amorphous InGaZnO4 (cooled at 270 K/ps), O atom (neighbours Zn at 1.93 Å (which has 4 O), Zn at 2.09 Å (4 O), In at 2.18 Å (4 O), In at 2.23 Å (6 O); 3.15 Å from the defect) at an O vacancy (charge 0; the missing O was bonded to 2 In and 1 Ga; nearest metals In at 1.7 Å, In at 1.8 Å, Ga at 2.4 Å, Ga at 3.5 Å and In at 3.7 Å), 1 eV broadening, energy scale calibrated to ZnO's measured peak
functional: LAK with a full core hole on r²SCAN geometries
remark: not checked against measurements; a learned potential made the glass; includes a lasting rearrangement of the glass
cross section at the 1st of 4 maxima in the O K-edge NEXAFS spectrum: 0.92 Mb
σ_peak (O K-edge, 2nd of 4 peaks): 0.64 Mb
O K-edge absorption cross section at the 3rd of 4 peaks: 0.56 Mb
O K-edge NEXAFS peak height (absolute cross section, 4th of 4 peaks): 0.37 Mb

amorphous indium-gallium oxide (1:5 In:Ga), O atom (of a hydroxyl; neighbours Ga at 1.89 Å (which has 4 O), Ga at 2.03 Å (6 O); H at 0.974 Å; 0.97 Å from the defect) at interstitial H (charge +1; as a hydroxyl; nearest metals Ga at 2.3 Å, Ga at 2.5 Å, Ga at 2.5 Å, Ga at 2.7 Å and Ga at 3.2 Å), 1 eV broadening applied, energy calibrant: measured ZnO peak
functional: r²SCAN with half a core hole
remark: not checked against measurements; a learned potential made the glass
cross section at the 1st of 3 maxima in the O K-edge NEXAFS spectrum: 1.19 Mb
σ_peak (O K-edge, 2nd of 3 peaks): 1.28 Mb
O K-edge absorption cross section at the 3rd of 3 peaks: 0.81 Mb

amorphous In2O3, O atom (neighbours In at 2.12 Å (which has 5 O), In at 2.14 Å (6 O), In at 2.22 Å (5 O), In at 2.28 Å (6 O)), sample 7, generated by quenching, no defect introduced, smeared by 1 eV, energy axis anchored to the peak position measured for ZnO
functional: LAK with a full core hole on r²SCAN geometries
remark: not checked against measurements; a learned potential made the glass
cross section at the 1st of 2 maxima in the O K-edge NEXAFS spectrum: 1.30 Mb
σ_peak (O K-edge, 2nd of 2 peaks): 0.77 Mb

amorphous indium-zinc oxide (1:2 In:Zn), mean spectrum of 8 random O atoms, sample 7, generated by quenching, no defect introduced, smeared by 1 eV, energy axis anchored to the peak position measured for ZnO
functional: LAK with a full core hole on r²SCAN geometries
remark: not checked against measurements; a learned potential made the glass
cross section at the 1st of 2 maxima in the O K-edge NEXAFS spectrum: 0.91 Mb
σ_peak (O K-edge, 2nd of 2 peaks): 0.76 Mb

amorphous indium-zinc oxide (5:1 In:Zn), O atom (neighbours Zn at 1.90 Å (which has 4 O), In at 2.05 Å (5 O), In at 2.21 Å (4 O), In at 2.38 Å (6 O); 2.36 Å from the defect) at an O vacancy (charge 0; the missing O was bonded to 3 In; nearest metals In at 1.8 Å, In at 1.9 Å, In at 2.4 Å, Zn at 3.0 Å and In at 3.8 Å), 1 eV broadening applied, energy calibrant: measured ZnO peak
functional: r²SCAN with a full core hole
remark: not checked against measurements; a learned potential made the glass
cross section at the 1st of 2 maxima in the O K-edge NEXAFS spectrum: 1.02 Mb
σ_peak (O K-edge, 2nd of 2 peaks): 0.76 Mb

amorphous Ga2O3, O atom (neighbours Ga at 1.86 Å (which has 5 O), Ga at 1.92 Å (6 O), Ga at 1.95 Å (5 O)), sample 7, generated by quenching, no defect introduced, smeared by 1 eV, energy axis anchored to the peak position measured for ZnO
functional: r²SCAN with a full core hole
remark: not checked against measurements; a learned potential made the glass
cross section at the 1st of 3 maxima in the O K-edge NEXAFS spectrum: 1.02 Mb
σ_peak (O K-edge, 2nd of 3 peaks): 0.83 Mb
O K-edge absorption cross section at the 3rd of 3 peaks: 0.81 Mb

amorphous indium-zinc oxide (1:5 In:Zn), O atom (neighbours Zn at 1.95 Å (which has 4 O), Zn at 1.98 Å (4 O), In at 2.13 Å (5 O), In at 2.28 Å (5 O); 2.48 Å from the defect) at an O vacancy (charge 0; the missing O was bonded to 2 In and 2 Zn; nearest metals Zn at 1.7 Å, In at 1.9 Å, In at 2.3 Å, Zn at 2.3 Å and Zn at 2.9 Å), 1 eV broadening applied, energy calibrant: measured ZnO peak
functional: LAK with a full core hole on r²SCAN geometries
remark: not checked against measurements; a learned potential made the glass; it may ionize in a larger cell
cross section at the 1st of 2 maxima in the O K-edge NEXAFS spectrum: 1.07 Mb
σ_peak (O K-edge, 2nd of 2 peaks): 0.43 Mb

amorphous In-Ga oxide (In:Ga = 1:1), O atom (neighbours Ga at 1.82 Å (which has 4 O), Ga at 1.86 Å (5 O), In at 2.09 Å (5 O)), defect-free, quenched sample 6, 1 eV broadening, energy scale calibrated to ZnO's measured peak
functional: r²SCAN with half a core hole
remark: not checked against measurements; a learned potential made the glass
cross section at the 1st of 3 maxima in the O K-edge NEXAFS spectrum: 1.49 Mb
σ_peak (O K-edge, 2nd of 3 peaks): 1.69 Mb
O K-edge absorption cross section at the 3rd of 3 peaks: 0.38 Mb

amorphous indium-gallium oxide (3:1 In:Ga), O atom (neighbours In at 2.07 Å (which has 4 O), Ga at 2.11 Å (6 O), In at 2.17 Å (6 O), In at 2.21 Å (5 O)), sample 7, generated by quenching, no defect introduced, smeared by 1 eV, energy axis anchored to the peak position measured for ZnO
functional: LAK with a full core hole on r²SCAN geometries
remark: not checked against measurements; a learned potential made the glass
cross section at the 1st of 4 maxima in the O K-edge NEXAFS spectrum: 0.88 Mb
σ_peak (O K-edge, 2nd of 4 peaks): 0.91 Mb
O K-edge absorption cross section at the 3rd of 4 peaks: 0.71 Mb
O K-edge NEXAFS peak height (absolute cross section, 4th of 4 peaks): 0.36 Mb

amorphous oxide with a metal composition of In:Ga:Zn = 2:3:1, O atom (neighbours Ga at 1.84 Å (which has 4 O), Ga at 1.89 Å (5 O), Zn at 1.94 Å (4 O)), sample 3, generated by quenching, no defect introduced, smeared by 1 eV, energy axis anchored to the peak position measured for ZnO
functional: LAK with a full core hole on r²SCAN geometries
remark: not checked against measurements; a learned potential made the glass
cross section at the 1st of 2 maxima in the O K-edge NEXAFS spectrum: 1.55 Mb
σ_peak (O K-edge, 2nd of 2 peaks): 0.42 Mb

amorphous oxide with a metal composition of In:Ga:Zn = 2:1:3, O atom (of a hydroxyl; neighbours In at 2.12 Å (which has 4 O), In at 2.32 Å (5 O), In at 2.60 Å (6 O); H at 0.973 Å; 0.97 Å from the defect) at interstitial H (charge +1; as a hydroxyl; nearest metals In at 2.5 Å, In at 2.7 Å, In at 2.8 Å, Zn at 2.9 Å and Zn at 3.1 Å), 1 eV broadening applied, energy calibrant: measured ZnO peak
functional: r²SCAN with half a core hole
remark: not checked against measurements; a learned potential made the glass
cross section at the 1st of 2 maxima in the O K-edge NEXAFS spectrum: 0.91 Mb
σ_peak (O K-edge, 2nd of 2 peaks): 1.52 Mb

amorphous gallium-zinc oxide (1:5 Ga:Zn), O atom (neighbours Zn at 1.93 Å (which has 4 O), Zn at 1.95 Å (3 O), Ga at 1.96 Å (4 O), Zn at 1.97 Å (4 O); 2.86 Å from the defect) at an O vacancy (charge +2; the missing O was bonded to 4 Zn; nearest metals Zn at 2.4 Å, Zn at 2.5 Å, Zn at 2.5 Å, Zn at 2.7 Å and Zn at 3.6 Å), 1 eV broadening applied, energy calibrant: measured ZnO peak
functional: LAK with a full core hole on r²SCAN geometries
remark: not checked against measurements; a learned potential made the glass
cross section at the 1st of 5 maxima in the O K-edge NEXAFS spectrum: 0.93 Mb
σ_peak (O K-edge, 2nd of 5 peaks): 1.08 Mb
O K-edge absorption cross section at the 3rd of 5 peaks: 0.92 Mb
O K-edge NEXAFS peak height (absolute cross section, 4th of 5 peaks): 0.44 Mb
O K-edge NEXAFS peak height (absolute cross section, 5th of 5 peaks): 0.50 Mb